With transition-state theory with Eckart tunneling on PW6B95-D3(BJ)//ωB97X-D3(BJ), we obtain for the gas-phase formation of SiHCl₂SiCl₃ and SiCl₄ from SiHCl₃ and Si₂Cl₆ by silylation (remark: not checked against measurements) a log10 of the rate constant in cm³ molecule⁻¹ s⁻¹ (100 °C, high-pressure limit) of -54.0, a log10 of the rate constant in cm³ molecule⁻¹ s⁻¹ (200 °C, high-pressure limit) of -45.8, a log10 of the rate constant in cm³ molecule⁻¹ s⁻¹ (300 °C, high-pressure limit) of -40.5 and a log10 of the rate constant in cm³ molecule⁻¹ s⁻¹ (400 °C, high-pressure limit) of -36.7.
With PBEsol ΔSCF on r2SCAN+rVV10 geometries, we obtain for an I atom (in I3Si; bonded to Si; one of 3 alike) of reacted SiI4 (split into I3Si (on Ru) and I (on Ru)) on Ru(0001) surface with a monolayer of hydrogen adsorbed at fcc hollow sites (coverage 0.99 per nm²) (remark: its lab check passed, but had no case like this; other products may be lower) a core-level I 3d5/2 binding energy (from the Fermi level, calibrated to one measured line) of 619.26 eV.
With DFT-HSE06, we obtain for Si migration by the vacancy mechanism in HfO2 in Pca21 (path: the lowest for long-range travel along one line, on Hf's site, paired with a vacancy of Hf, charge -4) (remark: a rival form or path lies close; not checked against measurements) a lowest principal value of the saddle's elastic dipole less the ground state's orientation average (positive if it expands the crystal) of -19.0 eV, a middle principal value of the saddle's elastic dipole less the ground state's orientation average (positive if it expands the crystal) of -8.1 eV and a highest principal value of the saddle's elastic dipole less the ground state's orientation average (positive if it expands the crystal) of -4.2 eV.
Calculations on the 13 non-hydroxyl O atoms (those within 4 Å of the defect) at interstitial H (charge -1; as a hydroxyl; nearest metals Ga at 2.4 Å, In at 2.6 Å, In at 2.6 Å, Zn at 3.0 Å and Ga at 3.2 Å) in a-InGaZnO₄ obtained at a quenching rate of 270 K ps⁻¹ with DFT-r2SCAN (remark: not checked against measurements; a learned potential made the glass; it may ionize in a larger cell; metals trap two of the electrons, and in HSE06 such forms are almost never as stable as charge +1; includes a lasting rearrangement of the glass; without the cell's charged background, about 0.2 eV higher per unit of positive charge) yield a mean initial-state O 1s binding-energy shift (relative to the same atoms without the defect) of 0.08 eV.
With DFT-r2SCAN, we obtain for oxygen interstitial (O_i) in a-In-Ga-Zn-O with In:Ga:Zn = 4:2:3 (at a site where it rests at charge 0 as a peroxide ion, with O bonded to Ga at 1.96 Å, Zn at 2.07 Å, and O bonded to Zn at 2.19 Å, In at 2.29 Å, In at 2.37 Å) (remark: a learned potential made the glass; not checked against measurements, and a related check on crystals missed; one site in one model) a transition level above valence band (0/-2) of 0.81 eV.
With r2SCAN + harmonic transition-state theory, we obtain for H migration by the interstitial mechanism in CuAl2 in I4/mcm (no tunneling, in the fastest direction, along [001]) (remark: not checked against measurements; in at least one functional the barrier is too small to resolve; rough, as the barrier is comparable to kT) a log10 of the diffusivity in m²/s (100 °C) of -7.4, a log10 of the diffusivity in m²/s (400 °C) of -7.4, a log10 of the diffusivity in m²/s (800 °C) of -7.4, an activation energy of diffusion (Arrhenius slope at 400 °C) of 0.01 eV and a log10 of the diffusion prefactor D0 in m²/s (400 °C) of -7.3.
Calculations on the appearance of F⁺ from gaseous ReF₆ under electron impact (co-products: ReF₅ + 2 e⁻) with ωB97M-V//ωB97X-D3(BJ) (remark: not checked against measurements) yield a thermochemical threshold energy at 0 K of 21.26 eV.
Calculations on the etch step (*O)3Si(CH3) + H2O(g) → (*O)2Si(CH3)(OH) + *OH (H2O breaking the Si-O back bond) on a-SiO₂ with a surface Si-CH₃ concentration of 4.1 × 10¹⁴ cm⁻² (at the Si that starts bonded to O at 1.62, O at 1.64, O at 1.67 and C at 1.85 Å, whose 1.62 Å bond breaks, 1.45 nm² cell) with r2SCAN+rVV10 (remark: may include the release of crowding strain; one patch of a glass that a learned potential made; one site of one small amorphous model) yield a change in the cell's outward dipole (with the products adsorbed, from the surface before the step) of -0.04 e Å.